| Crystal | Space group | Case | Theory | Remark | Result | measured |
|---|---|---|---|---|---|---|
| GaAg2Sr | R-3m | ε_[1-100] = +1.6%, uniaxial | r2SCAN | - | volume 25 Å³ per atom | - |
| Pb2Mg4BaSi | P4/mmm | - | PET-MAD-S 1.6 (machine-learned potential) | - | formation energy -0.4 eV per atom | - |
| ordered Cs0.5Li0.5I | P4/nmm | ε_[001] = +3%, uniaxial | HSE06 | - | calculated smallest direct gap 4.937 eV | - |
| Al2TaHf3C2 | P3m1 | - | PBEsol | - | volume 16 Å³ per atom | - |
| Cd3HgSTe3 | Pm | at 3 GPa | TASK | - | calculated band gap 1.3 eV | - |
| Ti3Ru2Au | P4/mmm | - | r2SCAN | - | formation energy -0.7 eV per atom | - |
| PdHf4 | I4/mmm | same cell size and shape as Ti4Pd | OFR2 | - | calculated band gap 0.0 eV | - |
| Cd2MgS3 | P3m1 | biaxially strained by -2% in the (0001) plane | HISS | - | calculated band gap 2.9 eV | - |
| MoNi | P4/mmm | - | PBEsol | - | lowest optical phonon at the zone centre (negative if imaginary) 183.2 cm⁻¹; resistivity from phonons at 300 K (in the basal plane) 14.24 μΩ cm; resistivity from phonons at 300 K (along c) 19.58 μΩ cm; electron-phonon coupling constant λ 0.745; electrons' mean free path at 300 K 4.471 nm | - |
| PtBaSb2 | P2/m | - | HSE06 | - | calculated band gap 0.0 eV | - |
| Ir2Si3 | P-3m1 | - | PET-OMat-S (machine-learned potential) | - | lowest optical phonon at the zone centre (negative if imaginary) 79.62 cm⁻¹ | - |
| RhPtFeGe | F-43m | - | PBEsol | - | volume 14 Å³ per atom | - |
| HgAg2GeTe4 | I-4 | - | B1WC | - | calculated band gap 0.5 eV | - |
| Be3Ba3As2PH3 | R3 | - | PBEsol | - | volume 17 Å³ per atom | - |
| GaHf2N | P63/mmc | uniaxial [1-100] strain of +1.5%, laterally clamped | PBEsol | - | energy relative to the unstrained cell 3.201 meV/atom; uniaxial stress, positive in tension 4.464 GPa | - |
| AlInO3 | R3m | - | PBEsol | - | elastic constant C33 324.1 GPa; elastic constant C44 105.2 GPa; Poisson's ratio (Hill average) 0.304; longitudinal speed of sound in a polycrystal 7.390 km/s; transverse speed of sound in a polycrystal 3.920 km/s; elastic Debye temperature 587.7 K | - |
| BaPdIn2 | Cmcm | - | r2SCAN | without LO-TO splitting | highest zone-center phonon 154 cm⁻¹ | - |
| Sr2Se3 | I41md | - | r2SCAN | without LO-TO splitting | highest zone-center phonon 261 cm⁻¹ | - |
| KCdP | P-6m2 | - | LDA | - | electron effective mass 0.06 electron masses | - |
| BiNa2Cs | Pmmn | at 3 gigapascals | PET-OMAD-S (machine-learned potential) | - | volume 29 Å³ per atom | - |
| Bi2STeBr2 | P3m1 | - | LDA | - | lowest optical phonon at the zone centre (negative if imaginary) 22.67 cm⁻¹ | - |
| ordered Mg0.5Hg0.5Te | Pmn21 | - | HISS | - | volume 32 Å³ per atom | - |
| MoFr2OI5 | I4mm | ε_[110] = -4.5%, uniaxial | PBEsol | not the ground state | volume 40 Å³ per atom | - |
| ordered Ba2GeSe0.5S3.5 | P1 | - | HSE06 | doubtful: it includes the strain energy of another functional's geometry | formation energy -1.6 eV per atom | - |
| TaW3 | Cmcm | - | HISS | - | volume 16 Å³ per atom | - |
| ordered Mg0.4Zn0.6S0.2Se0.8 | R3m | - | OFR2 | - | volume 23 Å³ per atom | - |
| In3B2As5 | Imm2 | - | PBEsol | - | shear modulus (Hill average) 41.36 GPa; Young's modulus (Hill average) 104.8 GPa; Poisson's ratio (Hill average) 0.267; Vickers hardness (empirical estimate) 6.246 GPa; longitudinal speed of sound in a polycrystal 4.752 km/s; transverse speed of sound in a polycrystal 2.678 km/s | - |
| double perovskite strontium aluminum tantalate | Fm-3m | - | BEEF-vdW | - | lowest optical phonon at the zone centre (negative if imaginary) 29.65 cm⁻¹ | - |
| HfZrCN | I-4m2 | - | r2SCAN | - | density 9.975 g/cm³; mean distance to the nearest neighbour 2.295 Å; lattice constant a 4.610 Å; lattice constant c 9.264 Å; mean distance from the Zr site to its 6 nearest neighbours 2.309 Å | - |
| SnIn2MgAs4 | I-42m | at 2 gigapascals | PBEsol | - | volume 27 Å³ per atom | - |
| Fe2Si (diiron silicide) | P-3m1 | - | PET-OMat-S (machine-learned potential) | - | formation energy -0.4 eV per atom | Fe2Si (phase not stated): formation enthalpy -0.269 eV/atom |
| Al2Mo5Ru | P-4m2 | - | SevenNet-0 (machine-learned potential) | - | lowest optical phonon at the zone centre (negative if imaginary) 114.4 cm⁻¹ | - |